{"formula": "KNi2CoO6", "sg": "P-31m", "case": "temperature: 300", "xc": "r²SCAN+U", "mean free path at which the normalized cumulative κph reaches 0.5 at 300 K in r²SCAN+U BTE calculations [nm]": 41.0}
{"formula": "sodium cobalt oxide NaCoO2", "sg": "P63/mmc, no. 194", "case": "temperature: 300", "xc": "r²SCAN+U", "mean free path at which the normalized cumulative κph reaches 0.5 at 300 K in r²SCAN+U BTE calculations [nm]": 42.8}